According to PBEsol on r²SCAN geometries, a single Ru impurity in phosphosilicate glass at 1 P : 8 Si (ensemble mean over amorphous models, lowest-energy site in each) (remark: not checked against measurements; the glass is a bond-switching model) has a (3+/2+) triple donor level above the valence band of 0.03 eV, a (2+/+) double donor level above the valence band of 1.51 eV, a (+/0) donor level above the valence band of 1.92 eV and a (0/-) acceptor level above the valence band of 3.52 eV.

According to HISS, Co on Hf's site in HfZrO4 [Pc] (net spin 5 μB at charge 0 and 4 μB at charge -1) (remark: the same atoms are lower as another defect; this method missed its lab check) has a (0/-) acceptor level above the valence band of 1.54 eV and a (0/-) acceptor level below the conduction band of 4.96 eV.

At the DD-r²SCAN level, the Zn interstitial in elemental silicon (Si) (most stable geometry for each charge state) shows a (+/0) donor level above the valence band of 0.63 eV, a ∂(ε(+1/0) − E_VBM)/∂P of -5 meV/GPa and a d[EC − ε(+1/0)]/dP of -12 meV/GPa.

At the DD-RSH-CAM level, Cu substituting for Ta in B-tantalum(V) oxide [C2/c, no. 15] (remark: less sure for a partly filled d or f shell; this method missed its lab check) shows a (2+/+) double donor level above the valence band of 1.84 eV, a (2+/+) double donor level below the conduction band of 3.81 eV, a (+/0) donor level above the valence band of 2.10 eV, a (+/0) donor level below the conduction band of 3.56 eV, a (0/3-) transition level above the valence band of 2.40 eV and a (0/3-) transition level below the conduction band of 3.25 eV.

According to r²SCAN+rVV10 with spin–orbit coupling, Ti substituting for S in free-standing monolayer 2H-MoS₂ (remark: such values missed their lab check) has a (+/0) donor level above the valence band of 0.22 eV, a (+/0) donor level below the conduction band of 1.51 eV, a charge-state transition energy E(+1/0) on the absolute vacuum scale of -5.90 eV, a (0/-) acceptor level above the valence band of 1.93 eV, a (0/-) acceptor level below the conduction band of -0.20 eV and a charge-state transition energy E(0/-1) on the absolute vacuum scale of -4.19 eV.

According to HSE06 on r²SCAN geometries, Sb_i in amorphous Si₃N₄ (ensemble mean over amorphous models, lowest-energy site in each) (remark: not checked against measurements; a learned potential made the glass; the guest binds to a flaw of the glass in some cells) has a (3+/+) transition level above the valence band of 1.50 eV, a (+/0) donor level above the valence band of 2.32 eV and a (0/-) acceptor level above the valence band of 2.51 eV.

At the r²SCAN with HSE06 band edges level, Sr substituting for C in zinc-blende carborundum (remark: an unsure finite-size correction) shows a (4+/3+) transition level above the valence band of 0.80 eV and a (4+/3+) transition level below the conduction band of 1.43 eV.

According to r²SCAN+rVV10 on r²SCAN geometries, Cu_i in amorphous Na₂Si₂O₅ (ensemble mean over amorphous models, lowest-energy site in each) (remark: not checked against measurements; a learned potential made the glass) has a (2+/+) double donor level above the valence band of 0.94 eV and a (+/-) transition level above the valence band of 3.41 eV.

According to HSE06, C substituting for Si in α-quartz silicon dioxide [P3₂21, no. 154] (remark: a charge may not be stable; the host's gap may be too narrow) has a (+/0) donor level above the valence band of 0.88 eV and a (+/0) donor level below the conduction band of 6.94 eV.

According to G0W0 from r²SCAN + r²SCAN relaxation energies, Hf substituting for Si in β-trisilicon tetranitride (remark: spin-orbit coupling matters here, and is left out; less sure for a partly filled d or f shell; a charge may not be stable; an unsure finite-size correction; the carriers may be the host's own; the host's gap may be too narrow; not converged with the cell's size; not checked against measurements) has a (2-/4-) transition level above the valence band of 6.11 eV.

At the dielectric-dependent range-separated hybrid r²SCAN level, Ni substituting for W in free-standing monolayer 2H-WSe₂ (remark: such values missed their lab check) shows a (+/0) donor level above the valence band of 0.49 eV, a (+/0) donor level below the conduction band of 2.09 eV, a charge-state transition energy E(+1/0) on the absolute vacuum scale of -5.28 eV, a (0/-) acceptor level above the valence band of 1.58 eV, a (0/-) acceptor level below the conduction band of 1.00 eV and a charge-state transition energy E(0/-1) on the absolute vacuum scale of -4.19 eV.

At the DD-RSH-CAM level, interstitial F in B4C [Cm] (remark: a lower state may be missing; this method missed its lab check) shows a (+/-) transition level above the valence band of 2.98 eV and a (+/-) transition level below the conduction band of 1.04 eV.

According to r²SCAN+rVV10 with spin–orbit coupling, H_ad–Ta_W complex, free-standing 2H-phase WS₂ single layer (remark: the same atoms are lower as another defect; such values missed their lab check) has a (0/-) acceptor level above the valence band of 1.85 eV, a (0/-) acceptor level below the conduction band of -0.14 eV and a charge-state transition energy E(0/-1) on the absolute vacuum scale of -3.87 eV.

According to r2SCAN, a vacancy on the La sublattice in A-lanthanum(III) oxide (N↑ − N↓ equivalent to 1 μB at q = 0 and 0 μB at q = -1, higher-lying local minimum at q = -1) (remark: the same atoms are lower as another defect; this method missed its lab check) has a (0/-) acceptor level above the valence band of 0.43 eV and a (0/-) acceptor level below the conduction band of 3.80 eV.

At the G0W0 from r²SCAN + r²SCAN relaxation energies level, Pt substituting for Zr in ferroelectric orthorhombic zirconium oxide (remark: spin-orbit coupling matters here, and is left out; less sure for a partly filled d or f shell; a charge may not be stable; the host's gap may be too narrow; not converged with the cell's size; not checked against measurements) shows a (0/-) acceptor level above the valence band of 2.82 eV.

At the r²SCAN with HSE06 band edges + a polaron self-interaction correction level, W substituting for In in bixbyite indium sesquioxide [Ia3̄, no. 206] (24d site, 6-fold O coordination, mean distance 2.19 Å) (remark: a lower state may be missing; spin-orbit coupling matters here, and is left out; less sure for a partly filled d or f shell; the host's gap may be too narrow) shows a (3+/2+) triple donor level above the valence band of 2.01 eV and a (3+/2+) triple donor level below the conduction band of 0.60 eV.

According to DD-r²SCAN, Ir substituting for Hf in monoclinic hafnium dioxide (total magnetization (μB): 1 for q = -2, 0 for q = -3) (remark: one charge is never the lowest (negative U)) has a (2-/3-) triple acceptor level above the valence band of 4.68 eV and a (2-/3-) triple acceptor level below the conduction band of 1.90 eV.

At the HSE06 level, the Mo interstitial in GaAl₇N₈ [Cm, no. 8] (chemically ordered alloy) (remark: a lower state may be missing; less sure for a partly filled d or f shell; the host's gap may be too narrow; this method missed its lab check) shows a (3+/2+) triple donor level above the valence band of 1.77 eV, a (3+/2+) triple donor level below the conduction band of 3.46 eV, a (2+/+) double donor level above the valence band of 2.66 eV, a (2+/+) double donor level below the conduction band of 2.57 eV, a (+/0) donor level above the valence band of 3.68 eV and a (+/0) donor level below the conduction band of 1.55 eV.

According to HSE06, N on O's site in β-Ga2O3 [C2/m] (on the O site with 3 Ga neighbours at a mean 1.91 Å, net spin 1 μB at charge +4 and 0 μB at charge +3) (remark: it has rearranged away from the named sites; the same atoms are lower as another defect; one charge is never the lowest (negative U); the spin is unsure) has a (4+/3+) transition level above the valence band of 1.09 eV and a (4+/3+) transition level below the conduction band of 3.12 eV.

At the r2SCAN level, interstitial O in amorphous InGaZnO4 of low density (5.24 g/cm³) (at a site where it rests at charge 0 as a peroxide ion, with O bonded to Zn at 1.96 Å, Zn at 2.10 Å, In at 2.23 Å, and O bonded to Zn at 2.01 Å, In at 2.32 Å) (remark: a learned potential made the glass; not checked against measurements, and a related check on crystals missed; one site in one model) shows a (0/2-) transition level above the valence band of 0.70 eV.

According to r²SCAN with HSE06 band edges, interstitial Ru in zinc-blende AlP [F-43m] (remark: a lower state may be missing; less sure for a partly filled d or f shell) has a (2+/+) double donor level above the valence band of 0.93 eV, a (2+/+) double donor level below the conduction band of 1.35 eV, a (+/0) donor level above the valence band of 1.45 eV and a (+/0) donor level below the conduction band of 0.84 eV.

At the r²SCAN+rVV10 level, Ge substituting for Te in free-standing monolayer 2H-MoTe₂ (remark: such values missed their lab check) shows a (0/-) acceptor level above the valence band of 1.02 eV, a (0/-) acceptor level below the conduction band of 0.15 eV, a charge-state transition energy E(0/-1) on the absolute vacuum scale of -4.05 eV, a (-/2-) double acceptor level above the valence band of 1.67 eV, a (-/2-) double acceptor level below the conduction band of -0.50 eV and a charge-state transition energy E(-1/-2) on the absolute vacuum scale of -3.41 eV.

At the r²SCAN with HSE06 band edges level, the Mo interstitial in ceria (cerium(IV) oxide) (remark: a lower state may be missing; less sure for a partly filled d or f shell; r2SCAN misplaces the host's 4f levels; an unsure finite-size correction; the host's gap may be too narrow) shows a (6+/4+) transition level above the valence band of 1.12 eV, a (6+/4+) transition level below the conduction band of 2.50 eV, a (4+/2+) transition level above the valence band of 1.73 eV and a (4+/2+) transition level below the conduction band of 1.90 eV.

According to DD-r²SCAN, Li substituting for Ga in gallium(III) nitride (GaN) (total magnetization (μB): 3 for q = +1, 2 for q = 0) (remark: the same atoms are lower as another defect; the spin is unsure) has a (+/0) donor level above the valence band of 0.33 eV and a (+/0) donor level below the conduction band of 3.36 eV.

At the r²SCAN+rVV10 level, C on Se's site in free-standing monolayer InSe (remark: such values missed their lab check) shows a (+/0) donor level above the valence band of 0.01 eV, a (+/0) donor level below the conduction band of 2.06 eV, a charge-state transition energy E(+1/0) on the absolute vacuum scale of -6.26 eV, a (0/-) acceptor level above the valence band of 1.36 eV, a (0/-) acceptor level below the conduction band of 0.71 eV and a charge-state transition energy E(0/-1) on the absolute vacuum scale of -4.91 eV.

According to r²SCAN with HSE06 band edges + a polaron self-interaction correction, Mg on Ge's site in alpha-quartz GeO2 [P3121] (remark: the host's gap may be too narrow; the carriers probably lie mostly on the host's atoms) has a (-/2-) double acceptor level above the valence band of 3.42 eV and a (-/2-) double acceptor level below the conduction band of 2.07 eV.

According to r²SCAN+rVV10 on r²SCAN geometries, an interstitial Zn impurity in hydrogenated silicon carbonitride dielectric (amorphous SiCN:H, [H] = 21 at.%) (ensemble mean over amorphous models, lowest-energy site in each) (remark: not checked against measurements; the glass is a bond-switching model; the guest binds to a flaw of the glass in some cells) has a (2+/0) transition level above the valence band of 0.55 eV.

At the r²SCAN+rVV10 on r²SCAN geometries level, Tl_i in amorphous InGaZnO₄ (ensemble mean over amorphous models, lowest-energy site in each) (remark: not checked against measurements; a learned potential made the glass; charge or spin leaves the guest in some cells; a charge between them is left out, as it didn't stay on the guest) shows a (3+/+) transition level above the valence band of 0.54 eV.

At the HSE06 on r²SCAN geometries level, an extra Ga atom in hydrogenated amorphous silicon carbonitride (SiCN:H) with 39% H (mean over cells' lowest sites) (remark: not checked against measurements; the glass is a bond-switching model) shows a (3+/+) transition level above the valence band of 0.13 eV and a (+/0) donor level above the valence band of 2.71 eV.

At the r2SCAN level, a N-on-Al antisite in aluminium nitride (AlN) (N↑ − N↓ equivalent to 1 μB at q = -3 and 0 μB at q = -4, higher-lying local minimum at q = -3) (remark: an unsure charge correction; this method missed its lab check) shows a (3-/4-) transition level above the valence band of 4.56 eV and a (3-/4-) transition level below the conduction band of 0.35 eV.

According to r2SCAN, Ni substituting for Al in α-aluminium oxide (most stable geometry for each charge state) (remark: not checked against measurements) has a (+/0) donor level above the valence band of 1.26 eV, a ∂(ε(+1/0) − E_VBM)/∂P of 8 meV/GPa and a d[EC − ε(+1/0)]/dP of 42 meV/GPa.

At the r²SCAN with HSE06 band edges level, Ru on B's site in zinc-blende BP [F-43m] (remark: less sure for a partly filled d or f shell) shows a (+/0) donor level above the valence band of 1.27 eV, a (+/0) donor level below the conduction band of 0.69 eV, a (0/-) acceptor level above the valence band of 1.76 eV and a (0/-) acceptor level below the conduction band of 0.20 eV.